Calculations on TiGe2O6 [C2/c, no. 15] with r²SCAN yield an atomic volume of 12.9 A^3/atom.
With r2SCAN+U+rVV10, we obtain for InCrCl6 [C2, no. 5] an rms displacement of In along the a axis at 298 K of 0.114 angstrom, an rms displacement u_rms of In along [010] at T = 298 K of 0.111 angstrom, a u_rms of In along c at 298 K of 0.143 angstrom, an rms displacement of Cr along the a axis at 298 K of 0.110 angstrom, an rms displacement u_rms of Cr along [010] at T = 298 K of 0.107 angstrom and a u_rms of Cr along c at 298 K of 0.127 angstrom.